Computed values

DFT (r2SCAN) run on trigonal Hf2 N3 V1 (P-3m1), (10-10) facet, 10.8 Å thick film (remark: doubtful) finished: mean nearest-neighbour distance = 2.068 Å, slab thickness between the outermost nuclei = 9.772 Å, minimum nearest-neighbour distance = 1.855 Å
DFT (r2SCAN) run on Hf2 S2 Se1 Te1, two-dimensional structure finished: mean nearest-neighbour distance = 2.611 Å, thickness excluding van der Waals radii = 3.723 Å, unit cell dimension a = 7.503 Å, lattice constant b = 7.504 Å, average nearest-neighbor distance around Te (CN = 3) = 2.899 Å, average nearest-neighbor distance around Se (CN = 3) = 2.679 Å
DFT (r2SCAN) run on orthorhombic Li1 O3 Ru1 (Pnma), (1 0 0) facet, 10.3 Å thick film finished: mean nearest-neighbour distance = 1.854 Å, slab thickness between the outermost nuclei = 10.12 Å, minimum nearest-neighbour distance = 1.737 Å
DFT (PBEsol) run on tetragonal In5 N2 P2 Sb1 (I-4m2), (1 0 0) facet, 7.8 Å thick film finished: mean nearest-neighbour distance = 2.321 Å, slab thickness between the outermost nuclei = 7.256 Å, minimum nearest-neighbour distance = 2.107 Å